Simulation summary

[PW91] NbC in F-43m, (110) surface, 8.6 Å film (remark: doubtful: it includes the strain energy of another functional's geometry): surface energy per unit area = 1.94 J m-2; vs measured: NbC (Fm-3m): mean surface energy = 2.35 J/m²
[r2SCAN+D3(BJ)] Cd₂SeTe₃Zn₂ in R3m, No. 160, (11-20) surface, 11.1 Å thick film: CBM depth below vacuum = 3.91 eV